Formula	Symmetry	Functional	Result
cubic Fe₄Co₄Al₅Si₃	P4̄3m, no. 215	r2SCAN	density 6.53 g/cc; formation energy with respect to competing phases 8 meV atom⁻¹; cohesive energy (E_coh) 4.75 eV per atom; DOS at EF 0.13 per eV per atom
orthorhombic LiGaSb₂	Pca2₁, no. 29	r2SCAN+rVV10	density 5.29 g/cc; formation energy with respect to competing phases 135 meV atom⁻¹; cohesive energy (E_coh) 2.78 eV per atom